Calculated properties

| Compound | Space group | Case | Functional | Theoretical band gap [eV] |
|---|---|---|---|---|
| B2 MnRh | - | - | PBEsol+DMFT | 0.00 |
| Co2PtNi | Amm2 | -3% biaxial strain in the (100) plane | PBEsol+DMFT | 0.00 |